Computed values

formula & space group & functional & remark & formation energy [eV/atom] \\
\hline
IrAg$_2$I$_6$ & R$\bar{3}$ & BEEF-vdW & - & -0.35 \\
orthorhombic ZrSi$_{3}$C$_{4}$ & No. 38 & revTPSS & doubtful: it includes the strain energy of another functional's geometry & -0.09 \\
orthorhombic ordered Ba$_{0.5}$Ca$_{0.5}$MgBi$_{2}$ & No. 74 & r2SCAN meta-GGA & - & -0.70 \\
rhombohedral Sn$_{3}$NO$_{4}$F$_{3}$ & No. 146 & DFT (PBEsol) & - & -1.35 \\
monoclinic Cs$_{2}$NbBr$_{6}$ & No. 12 & MACE-MPA-0 (machine-learned potential) & - & -1.53 \\
MgMn3Te4 & P-43m & r2SCAN meta-GGA & not the ground state & -0.69 \\
trigonal Hf$_{6}$C$_{2}$B & No. 163 & SevenNet-0 (machine-learned potential) & - & -0.60 \\
triclinic NaLi$_{3}$PtO$_{4}$ & No. 1 & HSE06 hybrid DFT & doubtful: it includes the strain energy of another functional's geometry & -1.21 \\
AuHg4 & I4/m & SevenNet-l3i5 (machine-learned potential) & - & 0.09 \\
monoclinic LiH$_{3}$NBr & No. 4 & OFR2 & doubtful: it includes the strain energy of another functional's geometry & -0.84 \\
monoclinic LaRuAl & No. 12 & DFT (PBEsol) & - & -0.41 \\
Nb3TiSi2Sn2 & P-6m2 & optB88-vdW & doubtful: it includes the strain energy of another functional's geometry & -0.21 \\
hexagonal La$_{3}$Sb$_{2}$Te & No. 194 & PET-MAD-S 1.6 (machine-learned potential) & - & -1.66 \\
Pb3Cd2Se5 & R-3m & MACE-MPA-0 (machine-learned potential) & - & -0.53 \\
IrAgZnGa & F-43m & DFT-LDA & - & -0.14 \\
Ni2AuSn & F-43m & MACE-MPA-0 (machine-learned potential) & - & 0.04 \\